Simulation summary

crystal, space group, case, functional, remark, highest optical phonon frequency at Γ [cm-1]
C2INO, P-1, -, r2SCAN+D3(BJ), without LO-TO splitting, 2277
AlPSiS, "P3m1, trigonal", -, PET-MAD-S 1.6+D3(BJ) (machine-learned potential), without LO-TO splitting, 505
NbSc2KO6, "R3, rhombohedral", lattice fixed to that of KLu2NbO6, r²SCAN, without LO-TO splitting, 676
RhPSe, "P213, cubic", -, PBEsol, without LO-TO splitting, 391
SnCdNaTlS4, "I-4, tetragonal", -, HSE06, without LO-TO splitting, 354
MoTi3C3N, "R3m, rhombohedral", -, PBEsol, without LO-TO splitting, 710
V3Cu, Cmmm, at 20 GPa, r²SCAN, without LO-TO splitting, 332
Cs4H4TeS3, "Cm, monoclinic", lattice fixed to that of Rb4H4TeS3, PBEsol, without LO-TO splitting, 3966
WMoSc2Mg2O8, "C2/m, monoclinic", uniaxial strain ε = +1.5% along [010], PET-OMat-S (machine-learned potential), not the ground state; doubtful: it relaxed to a cell whose proportions differ from the given one's by over 8%; without LO-TO splitting, 585
SrAl4S7, C2/c, -2% uniaxial strain along [010], PBEsol, without LO-TO splitting, 520
Zn3Au2CuPd6, "Cmmm, orthorhombic", -, PBEsol, without LO-TO splitting, 226
CdLi2GeSe4, "I-42m, tetragonal", -, r²SCAN, without LO-TO splitting, 285